Within LDA, La2Ni3P4 (space group P-4m2) is found to have an electronic density of states near the Fermi level (within about 0.4 eV) of 0.399 states/eV per atom.
Within r2SCAN, CaLaAgTe3 (space group Cmcm) is found to have a hole effective mass m_h* harmonically averaged over directions of 0.546 m_0, a Hill shear modulus of 12.68 GPa, a Young's modulus (Voigt–Reuss–Hill average) of 34.12 GPa, a Poisson's ratio (Hill) of 0.345, a polycrystalline P-wave velocity of 3.045 km/s and an aggregate shear-wave velocity V_S of 1.481 km/s.
Within r2SCAN+D3(BJ), the (110) face of Zr4AuIn3 (space group P4/mmm) (thickness t = 8.8 Å) is found to have a surface energy per unit area of 1.66 J m-2.
Within optPBE-vdW, KAuSe (space group Cmcm) (remark: doubtful: it includes the strain energy of another functional's geometry) is found to have a formation energy from the elements of -0.78 eV per atom.
A (10-10) surface slab of RuB (roughly 12 Å in thickness, outermost B sites occupied by P) was studied in HSEsol, where its workfunction equals 5.26 eV.
The (11-20) surface of AuCu5Sn6 (space group P-31m) (3.6 Å film) was studied in PBEsol (remark: doubtful), where its electronic density of states near the Fermi level (within about 0.2 eV) equals 0.476 states/eV per atom.
Within PBEsol, KRhTe2 (space group P-3m1) is found to have an average electron effective mass of 0.24 m_0.
Within r2SCAN, MgTa2Se2S2 (space group Pnnm) is found to have a formation energy from the elements of -1.20 eV per atom.
Within PBEsol, a Gd atom occupying an Y lattice site (Gd(Y)) in YIrZn (space group P31m) (substituted fraction x = 1/9) is found to have a unit-cell parameter a of 7.021 Å, a c-axis lattice parameter of 3.892 Å, an average distance from the dopant site to its 11 nearest neighbors of 3.031 Å and a relative change in volume per atom of 0.135 %.
Within r2SCAN, V2PtSi2 (space group P4/mbm) is found to have a volume of 13.4 Å3/atom.
A neutral Ag vacancy (V(Ag)) in Ba2AgCu (space group R3m) (supercell of 28 atoms) was studied in HSE12, where its electronic density of states near the Fermi level (within about 0.4 eV) equals 0.628 states/eV per atom.
ZrBi (space group P4/nmm) was studied in PET-OMAD-S (machine-learned potential) (remark: without LO-TO splitting), where its ω_max(Γ) equals 187 1/cm.
Sr3Al2SnO9 (space group P-3m1) was studied in MACE-MPA-0 (machine-learned potential), where its elastic constant C44 equals 73.58 GPa, its Poisson's ratio (Hill) equals 0.295, its polycrystalline P-wave velocity equals 6.895 km/s, its aggregate shear-wave velocity V_S equals 3.720 km/s and its Debye temperature derived from elastic moduli equals 537.2 K.
Sr4Au2O (space group I4/mmm) was studied in MACE-MPA-0 (machine-learned potential), where its volume equals 29.5 Å3/atom.
A neutral Al vacancy (V(Al)) (next to 11 Al, 1 Cu, 1 Ir and 2 Pt) in IrPt2CuAl8 (space group C222) (supercell of 36 atoms) was studied in r2SCAN, where its average displacement of first-nearest-neighbor atoms away from the defect site equals -0.030 Å and its largest displacement of a host atom equals 0.569 Å.
Se substituting for Te in V3Te (space group Pm-3n) (1 in 8) was studied in r2SCAN, where its electronic density of states near the Fermi level (within about 0.4 eV) equals 0.607 states/eV per atom.
An Au atom occupying a Mg lattice site (Au(Mg)) (5-fold site) in Mg3BN3 (space group P4/mmm) (substituted fraction x = 1/24) was studied in r2SCAN, where its unit-cell parameter a equals 3.087 Å, its c-axis lattice parameter equals 7.902 Å, its average distance from the dopant site to its 5 nearest neighbors equals 2.467 Å and its relative change in volume per atom equals 0.908 %.
Within r2SCAN+D3(BJ), BaLaNO (space group Pca21) (remark: doubtful: it relaxed to a cell whose proportions differ from the given one's by over 8%) is found to have a volume of 23.1 Å3/atom.
A Rh atom occupying a Co lattice site (Rh(Co)) (8-fold site) in Co3Ga2Ge2 (space group Immm) (dopant: Rh, 6.67%) was studied in N12, where its electronic density of states near the Fermi level (within about 0.4 eV) equals 0.579 states/eV per atom.
Within r2SCAN, RuO3 (space group P6322) is found to have a unit-cell parameter a of 4.722 Å and a c-axis lattice parameter of 4.340 Å.
The (110) face of CaIr2Sn2 (space group P4/nmm) (thickness t = 8.7 Å) was studied in HISS+SOC, where its workfunction equals 4.29 eV.
Within LDA, a nanosheet of ZrTeHI (space group R3m) (number of layers: 2) is found to have an average electron effective mass of 1.14 m_0.
Within LDA, the (110) face of Zr2Co2Sn (space group Cmmm) (thickness t = 14.9 Å) is found to have an electronic density of states near the Fermi level (within about 0.2 eV) of 0.956 states/eV per atom.
The (001) face of Sc6Ru5Co (space group Immm) (thickness t = 6.7 Å) was studied in PBEsol, where its surface energy per unit area equals 2.18 J m-2.
The (100) surface of CaNi2SiAs (space group I4mm) (6.0 Å film) was studied in PBEsol, where its surface energy per unit area equals 1.38 J m-2.
A Pt atom occupying a Cu lattice site (Pt(Cu)) in AuCu2InSn4 (space group P-3m1) (substituted fraction x = 1/8) was studied in PBEsol, where its substitutional energy equals -1.15 eV.
Within HSE06+D3(BJ), a neutral Se-on-Pt antisite defect (Se(Pt)) (site 2 of 2) in SnPt4Se10 (space group P-3m1) (supercell of 45 atoms) is found to have an electronic density of states near the Fermi level (within about 0.4 eV) of 0.081 states/eV per atom.
Within AM05, a Ti atom occupying a Fe lattice site (Ti(Fe)) (site 2 of 2) in orthorhombic FeSi2 (substituted fraction x = 1/8) (remark: doubtful: it includes the strain energy of another functional's geometry) is found to have a substitutional energy of 2.28 eV.
Within MS1, Rb4Cl3Br (space group I4/mmm) is found to have a computed largest eigenvalue gap in the neighborhood of the Fermi level of 5.473 eV and a computed energy of the lowest unoccupied state relative to the highest occupied state of 5.473 eV.
Within PET-OMat-S (machine-learned potential), Ir2Ag3PtNi2Al8 (space group Amm2) is found to have an incompressibility of 148 GPa.
A (001) surface slab of Sc3GeS2 (~11 Å thick ({110} of the parent cubic lattice), outermost Sc replaced by Al) was studied in r2SCAN, where its computed band-gap energy equals 0.00 eV.
Within r2SCAN, Ni3In2 (space group P63/mmc) is found to have a formation energy from the elements of -0.15 eV per atom.